{"formula": "Ta35WN18", "sg": "Cm, #8", "xc": "DFT (PBEsol)", "D_calc [g/cc]": 15.93, "E_hull (compound itself excluded from the hull) [meV per atom]": 15, "DOS at the Fermi level [per eV per atom]": 0.32}
{"formula": "TaMo13As", "sg": "P4/nmm, #129", "xc": "r2SCAN meta-GGA", "magnetization M [μB/atom]": 0.0}
{"formula": "CuZr4Sn3Te4", "sg": "P-42m, #111", "xc": "DFT (PBEsol)", "D_calc [g/cc]": 7.93, "E_hull (compound itself excluded from the hull) [meV per atom]": 40, "DOS at the Fermi level [per eV per atom]": 0.44}
{"formula": "Cu2Cd5GaS8", "sg": "P-42m, #111", "xc": "r2SCAN meta-GGA", "ΔH_f [eV/atom]": -0.7}
{"formula": "Sc6SiSe5", "sg": "C2/m, #12", "case": "(10-1) surface plane", "xc": "r2SCAN meta-GGA", "E_surf [J/m^2]": 0.6}
{"formula": "CuMg4O5", "sg": "P1, #1", "xc": "r²SCAN+U", "D_calc [g/cc]": 4.28, "E_hull (compound itself excluded from the hull) [meV per atom]": 36}
{"formula": "Cs6SbTe5O11F7", "sg": "P1, #1", "xc": "r²SCAN+rVV10", "D_calc [g/cc]": 4.82, "E_hull (compound itself excluded from the hull) [meV per atom]": 18, "cohesive energy of the solid [eV/atom]": 3.85}
{"formula": "enargite Cu3AsS4", "xc": "the study of doping limits (r²SCAN, against HSE06's band edges)", "p-type Fermi level limit above E_v [eV]": -1.13, "n-type doping limit below the conduction band minimum [eV]": 0.35}